Simulation summary

CrGeO4 (110) surface (I41md), 4.4 Å thick film; DFT-PBEsol; maximum local spin moment: 1.571 μB
SnCuSb (P3m1), neutral tin vacancy (V_Sn), 27-atom supercell, referenced to the pure elements; DFT-r2SCAN (remark: doubtful); defect formation energy: 0.74 eV
MoTiB4 (P6/mmm); MS-PBEl; electronic DOS in a window of about ±0.4 eV centered on the Fermi energy: 0.342 states/eV per atom
ZnTi4N2 (Cmcm), neutral titanium vacancy (V_Ti) (3-fold site), 42-atom supercell, referenced to the pure elements; DFT-PBEsol; defect formation energy: 3.37 eV